{"compound": "As2GaIn5Sb4", "space_group": "P3m1", "method": "PET-OMat-S (machine-learned potential)", "K0 [GPa]": 40}